Computed values

When Zr incorporated on the Al sublattice paired with F incorporated on the O sublattice in alpha-Al2O3 (charge -1, spin 1/2, about C1 symmetry, nucleus: Al with 1 F at 1.73 Å and 5 O at 1.88 to 1.98 Å, 3.1 Å from the atom with the most spin) is calculated with DD-PBE0 on HSE06 geometries (remark: the isotropic part lacks core polarization), the isotropic hyperfine parameter a for ²⁷Al is 12.6 MHz and the ²⁷Al anisotropic hyperfine constant b (A∥ = a + 2b) is 2.97 MHz.
We ran PBEsol on HSE06 geometries on the H interstitial paired with Ge incorporated on the Al sublattice in wurtzite AlN (charge +1, spin 1/2, about Cs symmetry, nucleus: Al with 4 N at 1.88 to 1.90 Å, 3.96 Å from the atom with the most spin) (remark: this charge is never the stable one; the isotropic part lacks core polarization) and found that its isotropic hyperfine parameter a for ²⁷Al is 32.2 MHz and its ²⁷Al anisotropic hyperfine constant b (A∥ = a + 2b) is 2.93 MHz.